Calculations on antipolar orthorhombic (Pbca) ZrO2 with Sr on 3.12% of the cation sites and compensating vacancies on 1.56% of the O sites (clamped to the polar phase's (111) plane at -1% biaxial strain, in its own lowest orientation, one quasi-random Zr31SrO63 cell) with r2SCAN+rVV10 yield an effective coordination of Sr atoms of 6.2, a mean interatomic distance from Sr to its bonded neighbors of 2.447 Å, an effective coordination of Zr atoms of 6.7, a mean interatomic distance from Zr to its bonded neighbors of 2.141 Å, an effective coordination of O atoms of 3.4 and a mean interatomic distance from O to its bonded neighbors of 2.141 Å.